Calculated properties

Task: estimate the result of a mean-field microkinetic model on rev-vdW-DF2 (worse than guessing on published processes) for thermal ALD of Ru on Ru(10-11) from Ru(PhEt)(chd), then H2 (doses: 10 Pa for 2 s then 100 Pa for 10 s, with 5 s purges, PhEt: ethylbenzene, chd: 1,3-cyclohexadiene) (remark: this model missed its lab check; the model has no sink for the precursor's carbon, so any that stays limits growth; by-products leave only because the model's crowding weakens their binding; self-limited growth, with solid C favoured).
Answer: net Ru deposition per ALD cycle at 400 °C 0.35 atoms/nm²